First-principles data

freestanding (111)-oriented Hf0.5Zr0.5O2 thin film 5 cation layers thick, cut from the ferroelectric orthorhombic Pca2_1 phase, polar axis c, Hf and Zr in alternate planes, with 4 HF taken up on each face per 45 Å² cell by one-shot HSE06 on r²SCAN+rVV10 orbitals and geometries (remark: this method missed its lab check; some molecules are loosely bound and turn easily; sensitive to the arrangement of H; the k-mesh can miss a band edge) → ionisation potential from the bulk valence band maximum at the positively polarised face 7.15 eV